Ca$_{3}$AsClBr$_{2}$ (P4/mmm, No. 123), Se-for-As substitution (Se$_{As}$), 1-in-4 replacement / DFT (LDA) / substitution energy E$_{sub}$ -0.45 eV